Computed values

With DFT-r2SCAN, we obtain for B at an interstitial site ($\mathrm{B_{i}}$) in tantalum hemicarbide in P$\bar{3}$m1, no. 164 (in equilibrium with B$_{2}$H$_{6}$ and H$_{2}$ at 1 bar each, compound phases excluded) (remark: not checked against measurements; beyond the dilute limit, so only a formal value) a log10 of the solubility in B atoms per host atom (100 °C) of 1.7, a log10 of the solubility in B atoms per host atom (400 °C) of 3.2 and a log10 of the solubility in B atoms per host atom (800 °C) of 3.9.
Calculations on one impact of a neutral 50 eV Ar atom on pristine amorphous Al$_{2}$O$_{3}$ surface (normal incidence, impact line 0.83 Å from an O atom 1.5 Å below the top and 1.21 Å from an Al atom 1.9 Å below the top, slab at 0 K, at peak force on the projectile) with DFT-r2SCAN (remark: not checked against measurements; one trajectory, not a mean; a learned potential made the glass) yield a potential energy (relative to the slab at rest and the projectile far away) of 15.31 eV.
With rev-vdW-DF2, we obtain for F on S's site in free-standing monolayer WS2 (2H) under 4% biaxial tension a most stable charge with Fermi level in mid gap of 0.00 e.
With DFT-r2SCAN, we obtain for an O atom (bonded to 2 In and 1 Zn; to 3 In and 1 Zn without the defect; 3.37 Å from the defect) at interstitial H (charge +1; as a hydroxyl; nearest metals In at 2.6 Å, In at 2.6 Å, Zn at 2.7 Å, Zn at 2.7 Å and In at 3.0 Å) in amorphous In-Ga-Zn-O (In:Ga:Zn = 5:1:6) (remark: such values missed their lab check; a learned potential made the glass) a quadrupole coupling C_Q of ¹⁷O of 1.26 MHz and a field-gradient asymmetry η of 0.70.
With rev-vdW-DF2, we obtain for EtCp adsorbed on Si-terminated NiSi2(111) precovered with 13.0 Si per nm² (slab area 1.15 × 10⁻¹⁴ cm² per cell) (remark: this method missed its lab check on clean surfaces) a formation energy (against CH4(g) and H2(g)) of 6.05 eV and a change in adsorption energy from the clean surface (positive if weaker) of -0.10 eV.
With r2SCAN molecular dynamics, we obtain for the recoil ejection of MoF from the surface of initially clean Mo(100) with 7.6 F atoms added per nm² (MoF kicked as a unit along the outward surface normal, shared ligands included, bound by 8 Mo-Mo and 1 F-Mo bonds, Mo 1.60 Å below the topmost atom, 0.79 nm² supercell, T = 0 K, one 7.767 eV recoil trajectory) a greatest force pulling the MoF back of 4.41 eV/Å, a rise of the MoF at the greatest force of 0.54 Å, an angle of its flight from the normal (as the MoF comes clear) of 28 degrees, a kinetic energy of its lateral motion (as the MoF comes clear) of 0.14 eV, a kinetic energy of its rotation and vibration (as the MoF comes clear) of 0.27 eV and a kinetic energy of the slab (as the MoF comes clear) of 0.29 eV.
Calculations on the V_Ga-H complex near the interface of Al$_{2}$O$_{3}$ on GaN(0001) (Al$_{2}$O$_{3}$/GaN interface 1, gallium-polar (0001) orientation of the GaN, 0.8 Å into the GaN) with DFT-HSE06 (remark: one site in one model) yield a net spin moment (charge state -1) of 1 μB, a length of the H atom's shortest bond, to N (charge state -1) of 1.026 Å, an intrinsic atomic orbital (IAO) charge of the H atom (charge state -1) of 0.32 e and a largest Hirshfeld spin of one atom, on N (charge state -1) of 0.76 μB.
Calculations on randomly placed Mg atoms on Al sites in IrAl in Pm-3m (25.0 per 100 lattice sites, or 50% of the Al sites, atoms at rest, averaged over directions) with LDA + Kubo-Greenwood on PBEsol geometries (remark: the extrapolation to zero broadening is over 20% unsure; unreliable and perhaps mostly an artifact, as the method gives even the perfect crystal a sizable resistivity; spin-orbit coupling, which is left out, would probably raise it) yield a residual resistivity of 5.7 μΩ cm and a residual resistivity per defect concentration of 0.23 μΩ cm per % of sites.
With DFT-r2SCAN, we obtain for an O vacancy with added S near the interface of amorphous SiO2 on amorphous InGaZnO4 (5.6 Å into the amorphous SiO2 from interface 1) (remark: one site in one model; shallow levels aren't counted; includes a wider rearrangement of the stack) a stable charge with the Fermi level at the VBM of amorphous InGaZnO4 of 2 e and a stable charge with the Fermi level at the CBM of amorphous InGaZnO4 of 1 e.
Calculations on aqueous [SiO2(C6H5O3)(OH)]²⁻ (tetrahedral, singlet, ligand bound by 1 phenolic O; ligand, in any protonation state: maltolate) with B3LYP-D4/C-PCM with no outer waters yield a bond length from Si to the ligand's phenolic O of 1.750 Å, a bond length from Si to oxo of 1.589 Å and a bond length from Si to hydroxide of 1.706 Å.
Calculations on an O atom (neighbours Ga at 1.95 Å (which has 5 O), In at 2.11 Å (6 O), In at 2.22 Å (6 O), In at 2.26 Å (6 O); 2.74 Å from the defect) at interstitial H (charge -1; as H on metal; nearest metals In at 1.9 Å, In at 1.9 Å, Ga at 2.6 Å, In at 3.2 Å and Ga at 3.3 Å) in amorphous InGaO_x (In/Ga = 2/1) with LAK on r2SCAN geometries (remark: such values missed their lab check; a learned potential made the glass; usually not the lowest form at this charge; includes a lasting rearrangement of the glass; the sign means little, as η is near 1) yield a quadrupole coupling C_Q of ¹⁷O of 1.83 MHz and a field-gradient asymmetry η of 0.99.
With DFT-r2SCAN, we obtain for a Ga dangling bond (backed by two As and one O) with added OH near the interface of Al2O3 on cation-terminated In0.5Ga0.5As(001) (0.3 Å into In$_{0.5}$Ga$_{0.5}$As from its cation-terminated (001) underside, which forms interface 2 with Al$_{2}$O$_{3}$) (remark: one site in one model; shallow levels aren't counted; a lower structure may be missing; the passivant also bonds to other atoms) a stable charge across the gap of In0.5Ga0.5As of 0.00 e.
With ωB97X-D3(BJ), we obtain for the gas-phase protolysis MoO2(acac)2 + N2H4 → MoO2(NH2NH)(acac) + Hacac (Hacac: acetylacetone (enol), acac: acetylacetonate) a reaction entropy at 298 K and 1 bar of 23.5 J/(mol K) and a zero-point contribution to the reaction enthalpy of 0.9 kJ/mol.
Calculations on wurtzite-type Zn$_{0.67}$Mg$_{0.33}$O containing Zr at 4.17% of cation sites and charge-balancing cation vacancies at 4.17% of cation sites (0 GPa, one Zn$_{28}$Mg$_{16}$Zr$_{2}$O$_{48}$ quasirandom supercell, spatially uniform +P to −P switching through P6_3/mmc) with DFT (LDA) (remark: the same calculation in r2SCAN+rVV10 missed its lab check; real films switch at far lower fields) yield an intrinsic coercive field from the path's steepest slope (forward) of 5.8 MV/cm and an intrinsic coercive field from the path's steepest slope (backward) of 6.3 MV/cm.
Calculations on the reaction Ru(C2H5)Cp(CO)2* → RuCp(CO)2* + C2H5* on Ru(10-15) precovered with 4.1 C2H5 per nm² (slab area 1.69 × 10⁻¹⁴ cm² per cell) with optB88-vdW//rev-vdW-DF2 (remark: the same calculation in rev-vdW-DF2 missed its lab check on clean surfaces' barriers; it binds differently on the clean surface) yield an energy of the transition state less that on the clean surface, both relative to the gas of 1.01 eV.
Calculations on an O atom (neighbours Ga at 1.74 Å (which has 3 O), Zn at 1.95 Å (4 O), Zn at 2.00 Å (4 O); 3.03 Å from the defect) at an O vacancy (charge +2; the missing O was bonded to 1 In, 1 Ga and 1 Zn; nearest metals Zn at 2.2 Å, Ga at 2.5 Å, In at 2.7 Å, Ga at 3.2 Å and In at 3.4 Å) in a-InGaZnO$_{4}$ model prepared by cooling at 3 K/ps (spectral broadening 1 eV, measured ZnO peak used as the energy calibration standard) with r2SCAN with half a core hole (remark: not checked against measurements; a learned potential made the glass) yield a peak cross-section of the O K-edge absorption (1st of 4 peaks) of 0.87 Mb, a peak cross-section of the O K-edge absorption (2nd of 4 peaks) of 0.86 Mb, a peak cross-section of the O K-edge absorption (3rd of 4 peaks) of 1.00 Mb and a peak cross-section of the O K-edge absorption (4th of 4 peaks) of 0.66 Mb.